Compound, Symmetry, Functional, Mean distance from the C site to its 4 nearest neighbours [Å]
monoclinic GeC2O6, "C2, monoclinic", GGA-PBE, 1.404
monoclinic SiCO4, "P21, monoclinic", r²SCAN, 1.381
SnC8Si, Cm, GGA-PBEsol, 1.710
monoclinic SiC, "Cc, monoclinic", GGA-PBEsol, 1.778
CSn2N4, Pm, GGA-PBE, 1.666
monoclinic SnGe4C, "C2, monoclinic", GGA-PBEsol, 2.088
monoclinic CSi2, "Cm, monoclinic", GGA-PBEsol, 1.899
monoclinic Ge7C, "Cm, monoclinic", GGA-PBEsol, 2.132
monoclinic Ge3C, "P21/m, monoclinic", r²SCAN, 2.062
monoclinic Ge4C, "C2/m, monoclinic", GGA-PBE, 2.095
CSi2O6, C2, GGA-PBE, 1.396
monoclinic CSnO4, "C2, monoclinic", GGA-PBEsol, 1.403